{"formula": "antipolar orthorhombic Pbca ZrO2 with a lutetium cation fraction of 12.5% and a compensating oxygen-vacancy concentration of 3.12% of O sites", "case": "stress-free, one quasi-random Zr28Lu4O62 cell", "xc": "r2SCAN+rVV10", "average AIM (Bader) charge of Lu [e]": 2.22, "average AIM (Bader) charge of Zr [e]": 2.68, "average AIM (Bader) charge of O [e]": -1.35}